## initially unpassivated copper (111) surface with chlorine adsorbed to an areal density of 18.2 atoms/nm², 0.66 nm² cell
r2SCAN+rVV10 results
remark: a rebuilt layer, which a real surface needn't reach; from a provisional projection; r2SCAN+rVV10's magnetism here may be an artefact
average back-bond ICOHP to Cu before surface modification (bonds that stay intact, surface Cu that receives 2 added Cl): -0.83 eV
final-state average ICOHP of the unbroken back bonds to Cu of surface Cu atoms having 2 added Cl neighbors: -0.79 eV